First-principles data

## GeCO₄ [P2]
DFT-PBEsol results
mean Ge-site bond distance (CN = 4): 1.753 Å

## chalcopyrite zinc silicon diarsenide
DFT-PBEsol results
calculated Eg^dir: 1.031 eV
experiment: smallest direct gap 2.12 eV (chalcopyrite, 300 K, A transition, pseudodirect material)